Calculated properties

strontium- and silicon-codoped wurtzite AlN, with 8.33% and 8.33% of cation sites occupied, respectively, stress-free, one quasi-random Al40Sr4Si4N48 cell, uniform polarization reversal through the layered hexagonal structure
functional: r²SCAN+rVV10
mean travel of the anions relative to the cations: 1.208 Å
effective charge of an anion over its travel: -2.97 e

NiSi (space group Pnma), Ag randomly substituted for Ni, 6.2 per 100 lattice sites, or 12% of the Ni sites
functional: PBEsol
density: 6.24 g/cm³
volume change from the perfect crystal with as many sites (uncertain by 0.5 points or more): 4.6 %

hexagonal La2O3 (space group P-3m1), Hf on La's site next to interstitial O, in its lowest form at each charge
functional: HSEsol
remark: not checked against measurements
transition level above valence band (+2/+1): 0.43 eV
pressure coefficient of the transition level's height above the valence band (+2/+1): -24 meV/GPa
pressure coefficient of the transition level's depth below the conduction band (+2/+1): 25 meV/GPa

gas-phase dissociative ionization e⁻ + Ru(NH2)(hfac)(CO)2 → Ru(hfac)(CO)2 + NH2⁺ + 2 e⁻, hfac: hexafluoroacetylacetonato
functional: PBE0-D3(BJ)//ωB97X-D3(BJ)
remark: not checked against measurements
thermochemical threshold energy at 0 K: 13.21 eV

Fe (space group Im-3m), in shear on (123) along [-1-11], other stresses relaxed
functional: r2SCAN
remark: functionals differ widely for this metal
true shear stress (at 18.8% shear strain): 4.63 GPa
true shear stress (at 21% shear strain): 4.52 GPa
true shear stress (at 24.5% shear strain): 3.90 GPa

the reaction NiCl2* → NiCl* + Cl* on Ni-terminated δ-Ni2Si(100) (axes b < a < c) precovered with 7.6 CH3 per nm², 1.05 nm² cell
functional: harmonic transition-state theory on RPBE//rev-vdW-DF2
remark: the saddle has no imaginary mode on a rigid slab; the layer rearranges into a higher form than its reference, and a lower one may exist; the search may have missed a lower arrangement of the layer; the reactant is unbound in this method, so this means little
log10 of the forward rate constant in s⁻¹ (200 °C): 10.5
log10 of the forward rate constant in s⁻¹ (300 °C): 10.8
log10 of the forward rate constant in s⁻¹ (400 °C): 11.1

reaction Si2Cl6* → 2 SiCl3* on Si-terminated tetragonal MoSi2(112) precovered with 3.2 PF3 per nm², 1.24 nm² cell
functional: harmonic transition-state theory on rev-vdW-DF2
remark: this method missed its lab check on clean surfaces' barriers; a lower path may have been missed; only an estimate, as no saddle converged; may be too fast, as any rise to the separated fragments isn't counted
log10 of the reaction probability per collision from the gas (300 °C, if the layer doesn't block it): -4.9

4H-SiC, complex formed by a Ti atom occupying a Si lattice site and an O atom occupying a C lattice site, 4H polytype, charge -1, spin 1/2, on the hexagonal site of C and the quasi-cubic site of Si, about Cs symmetry, nucleus: Si with 4 C at 1.85 to 1.89 Å, 2.93 Å from the atom with the most spin, mean of 2 alike
functional: PBEsol on HSE06 geometries
net spin on the atom (in its Voronoi cell): 0.020 electrons

the reaction AlH3(N(CH3)3)* → AlH2(N(CH3)3)* + H* on Al-terminated Al3Ti(110) precovered with 7.1 CH3 per nm², 1.4 nm² cell
functional: r²SCAN+rVV10//rev-vdW-DF2
remark: the same calculation in rev-vdW-DF2 missed its lab check on clean surfaces' barriers; an adsorbed state may be short-lived; the layer has a lower arrangement that the search missed; the layer rearranges into a higher form than its reference, and a lower one may exist; the search may have missed a lower arrangement of the layer; the layer is metastable
activation barrier from the adsorbed reactant: 0.35 eV

ordered Ga0.125Al0.875N (space group Cm), Re atom occupying a Ga lattice site, an ordered alloy
functional: DD-RSH-CAM
zero phonon line (electron capture at charge +2): 3.17 eV
relaxation energy (electron capture at charge +2): 0.76 eV
mean phonon energy (electron capture at charge +2): 89 meV
lower bound on the Huang Rhys factor (electron capture at charge +2): 8.5
classical barrier to nonradiative capture (electron capture at charge +2): 1.93 eV
emission peak if radiative (electron capture at charge +2): 2.41 eV

amorphous mixed oxide of indium, gallium and zinc in the atomic proportions 1:1:4, O atom (bonded to 2 Ga and 1 Zn; 2.78 Å from the defect) at interstitial H (charge +1; as a hydroxyl; nearest metals Zn at 2.3 Å, Ga at 2.4 Å, Zn at 2.5 Å, Ga at 2.6 Å and Zn at 3.1 Å)
functional: r2SCAN
remark: not checked against measurements; a learned potential made the glass; includes a lasting rearrangement of the glass; without the cell's charged background, about 0.2 eV higher per unit of positive charge; with the core hole its sign may differ
initial-state O 1s binding-energy shift (relative to its element's mean in the defect-free film): 0.50 eV
initial-state O 1s binding-energy shift (relative to the same atom without the defect): 0.09 eV

amorphous In-Zn oxide (In:Zn = 5:1), Zn atom (bonded to 4 O; 3.06 Å from the defect) at an O vacancy holding one H (charge +1; as H on metal; the missing O was bonded to 3 In; nearest metals In at 2.1 Å, In at 2.3 Å, In at 2.4 Å, Zn at 3.1 Å and In at 3.8 Å)
functional: r2SCAN
remark: such values missed their lab check; a learned potential made the glass
quadrupole coupling C_Q of ⁶⁷Zn: -20.5 MHz
field-gradient asymmetry η: 0.48

wurtzite AlN (space group P63mc), complex formed by an Y atom occupying an Al lattice site and a B atom occupying an Al lattice site, in its lowest form at each charge
functional: HSE06
remark: not checked against measurements
transition level above valence band (0/-1): 5.49 eV
pressure coefficient of the transition level's height above the valence band (0/-1): 18 meV/GPa
pressure coefficient of the transition level's depth below the conduction band (0/-1): 25 meV/GPa

cubic Y2O3 (space group Ia-3), Ni atom occupying an Y lattice site, on the Y site with 6 O neighbours at a mean 2.28 Å, net spin 1 μB at charge -2 and 0 μB at charge -3, in a metastable form at charge -3
functional: DD-r²SCAN
remark: it has rearranged away from the named sites; the host also self-traps holes; such values missed their lab check
emission width at 0 K (hole capture at charge -3): 0.48 eV

cyclo[CH2CH2CH2CH2CH2] adsorbate on the Al/Cu-terminated (101) surface of the θ phase of CuAl2
functional: r²SCAN+rVV10//rev-vdW-DF2
remark: the same calculation in rev-vdW-DF2 missed its lab check
adsorption energy (negative if bound): -0.38 eV
formation energy (against CH4(g) and H2(g)): 3.54 eV

tetragonal polymorph of Hf0.5Zr0.5O2 (P42/nmc) with 6.25% of its cation sites taken by Sr and 12.5% by Nb, stress-free, one quasi-random Hf13Zr13Nb4Sr2O64 cell
functional: r²SCAN+rVV10
remark: the tetragonal cell is distorted, and is tetragonal only on average
volume per cation site: 34.41 Å³

the reaction CH2NH2* → CH2* + NH2* on Si/Ti-terminated Ti5Si3(0001)
functional: optB88-vdW//rev-vdW-DF2
remark: the same calculation in rev-vdW-DF2 missed its lab check; the program warned about an electronic state
activation barrier from the adsorbed reactant: 0.66 eV

reaction Pt(CH3)3(Cp)* → Pt(CH3)3* + (Cp)* on Si-terminated PtSi(011) (axes b < a < c) precovered with 17.7 Pt per nm², 1.58 nm² cell
functional: r²SCAN+rVV10//rev-vdW-DF2
remark: the same calculation in rev-vdW-DF2 missed its lab check on clean surfaces' barriers; the barrier may be far too high, as the path may not begin at the reactant's lowest pose; the surface itself rearranges; the clean surface's value is doubtful; it binds differently on the clean surface
energy of the transition state less that on the clean surface, both relative to the gas: -1.44 eV

HfSi2 (space group Cmcm), C49 structure, axes c < a < b, in tension along [010], other stresses relaxed
functional: r2SCAN
transverse strain (along [100], at 30% tensile strain): -8.1 %

gas-phase ion-pair formation e⁻ + LaCl3(NCMe) → LaCl2(NCMe)⁺ + Cl⁻ + e⁻, NCMe: acetonitrile
functional: CCSD(T)//ωB97X-D3(BJ)
remark: not checked against measurements
thermochemical threshold energy at 0 K: 6.91 eV

gas-phase dissociative ionization e⁻ + Si(NMe2)(OMe) → Si(OMe) + NMe2⁺ (rearranged) + 2 e⁻
functional: B2GP-PLYP-D3(BJ)//ωB97X-D3(BJ)
remark: not checked against measurements
thermochemical threshold energy at 0 K: 9.68 eV

Ir(111) (clean), band of the O-H stretch of weakly hydrogen-bonded OH bonded to two Ir (one mode per cell) at the reacting site after the step H2O → OH* + H* (H2O dissociates at a bond to H), 1.0 nm² cell
functional: rev-vdW-DF2
remark: the product may have lower forms
mean length of the stretching bonds: 0.985 Å

monoclinic ZrO2 (space group P21/c), La atom occupying a Zr lattice site, net spin 2 μB at charge +1 and 1 μB at charge 0
functional: DD-r²SCAN
remark: the same atoms are lower as another defect; the host also self-traps holes; from an extrapolated curve; such barriers missed their lab check, and real ones can be far lower
classical capture barrier from the configuration-coordinate curves (hole capture at charge 0): 0.02 eV
Marcus capture barrier (hole capture at charge 0): 0.05 eV

alpha-quartz SiO2 (space group P3221), Mg on Si's site next to interstitial Li, charge +1, spin 1, about C2 symmetry, nucleus: Mg with 4 O at 1.87 to 1.96 Å and 1 Li at 2.58 Å, part of the defect, 1.96 Å from the atom with the most spin
functional: HSE06
remark: the ground state is unsure; the isotropic part lacks core polarization
principal ²⁵Mg hyperfine value (smallest in size): 3.14 MHz
principal ²⁵Mg hyperfine value (middle in size): 3.44 MHz
principal ²⁵Mg hyperfine value (largest in size): 3.65 MHz